Simulation summary

formula	space group	case	method	remark	result	experimental value
TaAsO<sub>5</sub>	Pnma, #62	As<sub>Ta</sub><sup>0</sup> center, supercell size: 28 atoms, reference: pure elements	DFT (LDA)	doubtful: it includes the strain energy of another functional's geometry	energy of formation 8.78 eV	-
(110)-oriented chalcopyrite lithium indium ditelluride surface	-	9.2-Å-thick slab	DFT-PBEsol	-	calculated E<sub>g</sub> (direct) 1.614 eV	bulk LiInTe2 (chalcopyrite, I-42d): band gap = 1.46 eV